First-principles data

r2SCAN meta-GGA gives intermetallic YbCu4Al8 [I4/mmm, tetragonal] a root mean square atomic displacement (Yb, ∥ c, 298 K) of 0.074 Å, a √⟨u_⊥c²⟩ of Yb at 298 K of 0.070 Å, a root mean square atomic displacement (Cu, ∥ c, 298 K) of 0.076 Å, a √⟨u_⊥c²⟩ of Cu at 298 K of 0.086 Å, a root mean square atomic displacement (Al, ∥ c, 298 K) of 0.084 Å and a √⟨u_⊥c²⟩ of Al at 298 K of 0.077 Å.
r2SCAN meta-GGA predicts that CsBrF4 [Immm, orthorhombic] has a clamped-ion dielectric permittivity ε(∞) of 2.45, an ε_0 − ε_∞ of 4.20, a refractive index (RI) of 1.56, a birefringence δ of 0.221, an optical reflectivity at photon energies below E_g of 0.048 and an electronic dipole polarizability of 9.16 Å³ per formula unit.